formula	symmetry	system	functional	remark	surface energy γ [J m⁻²]
KLaO₂	R3̄m	(0001) surface	r²SCAN	may be polar	1.60
Cd₂RuCl₆	C2/m	(001) surface	r2SCAN+rVV10	-	0.12
AcPd2As2	I4/mmm	(112) surface	r²SCAN	-	0.81
Ni₄GaGe	Pmn2₁	(103) surface, spin-unpolarized	r²SCAN	-	1.68